- decomposition of surface-bound CH3OH to surface-bound CH3O and H on Mo(321) with 1.2 coadsorbed C6H6 per nm², A = 1.67 nm²: harmonic transition-state theory on optB88-vdW//rev-vdW-DF2 (remark: the same calculation in rev-vdW-DF2 missed its lab check on clean surfaces' barriers) log10 of the forward rate constant in s⁻¹ (200 °C) 11.1, log10 of the forward rate constant in s⁻¹ (300 °C) 11.4, log10 of the forward rate constant in s⁻¹ (400 °C) 11.7, log10 of the backward rate constant in s⁻¹ (300 °C, per site at unit coverages) -5.3